{"compound": "GaAlS3", "space_group": "#8", "method": "SevenNet-0+D3(BJ) (machine-learned potential)", "Voigt–Reuss–Hill shear modulus [GPa]": 30.53, "Young's modulus (Voigt–Reuss–Hill average) [GPa]": 80.76, "Hill-averaged Poisson ratio": 0.323, "speed of sound (longitudinal, polycrystalline) [km/s]": 5.844, "transverse sound velocity v_t of the polycrystalline aggregate [km/s]": 2.991, "elastic-constant Debye temperature T_D [K]": 375.4}